At the r2SCAN with HSE06 band edges level, a platinum interstitial defect in ordered In0.5Al0.5P in P-4m2 (remark: a lower state may be missing) shows a zero phonon line (electron capture at charge +1) of 1.72 eV, a relaxation energy (electron capture at charge +1) of 0.36 eV, a mean phonon energy (electron capture at charge +1) of 24 meV, a lower bound on the Huang Rhys factor (electron capture at charge +1) of 14.9, a classical barrier to nonradiative capture (electron capture at charge +1) of 1.27 eV and an emission width at 300 K (electron capture at charge +1) of 0.33 eV. According to HSE06 hybrid DFT, Pt on As's site in monoclinic As2Se3 in P21/c (on the 4e site with 3 Se neighbours at a mean 2.42 Å) has a zero phonon line (hole capture at charge -1) of 1.24 eV, a relaxation energy (hole capture at charge -1) of 0.51 eV, a mean phonon energy (hole capture at charge -1) of 11 meV, a lower bound on the Huang Rhys factor (hole capture at charge -1) of 48.3, a classical barrier to nonradiative capture (hole capture at charge -1) of 0.26 eV and an emission peak if radiative (hole capture at charge -1) of 0.73 eV. At the DD-RSH-CAM level, Sr on Mg's site in MgAl2O4 spinel in Fd-3m (remark: a charge may not be stable) shows a zero phonon line (electron capture at charge +1) of 7.46 eV, a relaxation energy (electron capture at charge +1) of 1.59 eV, a mean phonon energy (electron capture at charge +1) of 84 meV, a lower bound on the Huang Rhys factor (electron capture at charge +1) of 19.0, a classical barrier to nonradiative capture (electron capture at charge +1) of 5.40 eV and an emission peak if radiative (electron capture at charge +1) of 5.86 eV. According to DD-RSH-CAM, a tantalum substitutional on aluminum in ordered AlSb0.125As0.875 in F-43m (an ordered alloy, on the 16e site with 4 As neighbours at a mean 2.48 Å) has a zero phonon line (electron capture at charge +1) of 1.08 eV, a relaxation energy (electron capture at charge +1) of 0.12 eV, a mean phonon energy (electron capture at charge +1) of 38 meV, a lower bound on the Huang Rhys factor (electron capture at charge +1) of 3.3, a classical barrier to nonradiative capture (electron capture at charge +1) of 1.86 eV and an emission peak if radiative (electron capture at charge +1) of 0.96 eV. At the DD-RSH-CAM level, a platinum substitutional on molybdenum in 3R-MoS2 shows a zero phonon line (electron capture at charge 0) of 0.77 eV, a relaxation energy (electron capture at charge 0) of 0.06 eV, an emission peak if radiative (electron capture at charge 0) of 0.72 eV and an emission width at 300 K (electron capture at charge 0) of 0.13 eV. According to r2SCAN with HSE06 band edges, Pt on Sr's site in Aurivillius-phase SrBi2Ta2O9 in Cmc21 has a zero phonon line (electron capture at charge +2) of 2.10 eV, a relaxation energy (electron capture at charge +2) of 1.87 eV and a classical barrier to nonradiative capture (electron capture at charge +2) of 0.01 eV. At the DD-RSH-CAM level, a platinum interstitial defect in ordered In0.25Al0.75As in P-43m (an ordered alloy) (remark: a lower state may be missing; this method missed its lab check on levels) shows a zero phonon line (electron capture at charge +1) of 1.84 eV, a relaxation energy (electron capture at charge +1) of 0.42 eV, a mean phonon energy (electron capture at charge +1) of 23 meV, a lower bound on the Huang Rhys factor (electron capture at charge +1) of 18.5, a classical barrier to nonradiative capture (electron capture at charge +1) of 1.20 eV and an emission peak if radiative (electron capture at charge +1) of 1.42 eV. According to r2SCAN with HSE06 band edges, Pd on Ga's site in CuAu-ordered GaAlAs2 in P-4m2 (an ordered alloy) has a zero phonon line (electron capture at charge 0) of 1.08 eV, a relaxation energy (electron capture at charge 0) of 0.12 eV, a mean phonon energy (electron capture at charge 0) of 31 meV, a lower bound on the Huang Rhys factor (electron capture at charge 0) of 3.7, a classical barrier to nonradiative capture (electron capture at charge 0) of 2.02 eV and an emission width at 300 K (electron capture at charge 0) of 0.19 eV. According to HSE06 hybrid DFT, a ruthenium substitutional on zirconium in ZrSiO4 in I4_1/amd has a zero phonon line (hole capture at charge -2) of 4.40 eV, a relaxation energy (hole capture at charge -2) of 0.77 eV, a mean phonon energy (hole capture at charge -2) of 85 meV, a lower bound on the Huang Rhys factor (hole capture at charge -2) of 9.0, a classical barrier to nonradiative capture (hole capture at charge -2) of 4.28 eV and an emission peak if radiative (hole capture at charge -2) of 3.63 eV. At the r2SCAN with HSE06 band edges level, interstitial Ar in MgZn3Se4 in P-43m (an ordered alloy) (remark: the carriers may be the host's own; a lower state may be missing; the guest may have taken a host atom's site) shows a zero phonon line (electron capture at charge +2) of 1.80 eV, a relaxation energy (electron capture at charge +2) of 1.63 eV, a mean phonon energy (electron capture at charge +2) of 20 meV, a lower bound on the Huang Rhys factor (electron capture at charge +2) of 81.3 and a classical barrier to nonradiative capture (electron capture at charge +2) of 0.00 eV. According to r2SCAN with HSE06 band edges, Pb on Li's site in ferroelectric LiNbO3 in R3c has a zero phonon line (electron capture at charge +2) of 2.64 eV, a relaxation energy (electron capture at charge +2) of 0.90 eV, a mean phonon energy (electron capture at charge +2) of 65 meV, a lower bound on the Huang Rhys factor (electron capture at charge +2) of 13.9, a classical barrier to nonradiative capture (electron capture at charge +2) of 0.84 eV and an emission width at 300 K (electron capture at charge +2) of 0.62 eV. At the r2SCAN+rVV10 with HSE06 band edges + a polaron self-interaction correction level, a phosphorus interstitial defect in ordered Mg0.75Cd0.25Te in P-43m (an ordered alloy) (remark: a lower state may be missing; a charge may not be stable) shows a zero phonon line (electron capture at charge 0) of 1.20 eV, a relaxation energy (electron capture at charge 0) of 0.30 eV, a mean phonon energy (electron capture at charge 0) of 31 meV, a lower bound on the Huang Rhys factor (electron capture at charge 0) of 9.6, a classical barrier to nonradiative capture (electron capture at charge 0) of 0.69 eV and an emission width at 300 K (electron capture at charge 0) of 0.31 eV. At the HSE06 hybrid DFT level, a cadmium substitutional on tungsten in WO3 (tungsten oxide) in P2_1/c (remark: a charge may not be stable) shows a zero phonon line (electron capture at charge +1) of 1.72 eV and a relaxation energy (electron capture at charge +1) of 1.50 eV. According to DD-RSH-CAM, Ag on Zn's site in zinc-blende ZnS in F-43m (remark: a charge may not be stable; a lower state may be missing; this method missed its lab check on levels) has a zero phonon line (electron capture at charge 0) of 3.12 eV, a relaxation energy (electron capture at charge 0) of 0.28 eV, a mean phonon energy (electron capture at charge 0) of 33 meV, a lower bound on the Huang Rhys factor (electron capture at charge 0) of 8.4, a classical barrier to nonradiative capture (electron capture at charge 0) of 7.33 eV and an emission peak if radiative (electron capture at charge 0) of 2.84 eV. At the r2SCAN with HSE06 band edges + a polaron self-interaction correction level, a cerium substitutional on germanium in quartz-type GeO2 (remark: not checked against measurements) shows a zero phonon line (electron capture at charge +1) of 3.95 eV, a relaxation energy (electron capture at charge +1) of 1.50 eV, a mean phonon energy (electron capture at charge +1) of 45 meV, a classical barrier to nonradiative capture (electron capture at charge +1) of 1.00 eV and an emission width at 300 K (electron capture at charge +1) of 0.73 eV. At the HSE06 hybrid DFT level, a ruthenium substitutional on aluminum in ordered AlSb0.5As0.5 in P-4m2 (an ordered alloy) shows a zero phonon line (electron capture at charge +1) of 0.97 eV, a relaxation energy (electron capture at charge +1) of 0.19 eV, a mean phonon energy (electron capture at charge +1) of 27 meV, a lower bound on the Huang Rhys factor (electron capture at charge +1) of 7.1, a classical barrier to nonradiative capture (electron capture at charge +1) of 0.81 eV and an emission peak if radiative (electron capture at charge +1) of 0.78 eV.